formula, system, theory, remark, areal density of contacts from the film's O to the electrode's Mo [per nm²], shortest length of contacts from the film's O to the electrode's Mo [Å], mean length of contacts from the film's O to the electrode's Mo [Å], areal density of contacts from the film's Hf to the electrode's Mo [per nm²], shortest length of contacts from the film's Hf to the electrode's Mo [Å], mean length of contacts from the film's Hf to the electrode's Mo [Å]
shorted FeCAP made of (001)-oriented Pca21 HfO2 and Mo(110) electrodes, "8 cation planes thick, bcc Mo strained to fit the film, abrupt single-domain model, polarization counted from cubic fluorite, with 1/2 O removed for each outermost cation at its top interface, polarized toward the top interface, at the interface that the polarization points away from", r²SCAN+rVV10, not checked against measurements, 19.1, 2.07, 2.19, 28.0, 2.92, 3.41